Simulation summary

| compound | space group | functional | result |
|---|---|---|---|
| orthorhombic Mg3CoO4 | Cmmm | r²SCAN | mass per unit volume 4.346 g/cm³; average nearest-neighbor distance 2.083 Å; average Co-site bond length (6 nearest neighbors) 2.128 Å |
| cubic IrAg7 | Fm-3m | GGA-PBEsol | mass per unit volume 12.15 g/cm³; average nearest-neighbor distance 2.839 Å; unit cell dimension a 8.031 Å; average Ag-site bond length (12 nearest neighbors) 2.839 Å |